Zr2Si (space group I4/mcm) / HSE06 / D(E) averaged from about 0.4 eV below to about 0.4 eV above E_F 0.392 states/eV per atom
AuAgSrSiTe3Se (space group P1) / HSE06 / E_form -0.64 eV per atom